DFT results

Within DFT-r2SCAN, a freestanding 1.24-nm-diameter nanowire oriented along the [0001] direction of palladium silicide (No. 189) (30 atoms per repeat, as Pd20Si10, 300 K, current along the wire) (remark: not checked against measurements) is found to have a ballistic conductance of 4.90 G₀, a ballistic conductance per cross-sectional area of 0.314 ×10¹⁵ S/m², a ratio to the bulk's ballistic conductance per area of 0.669 and a ratio to the bulk's conductivity (at the same constant relaxation time) of 0.392.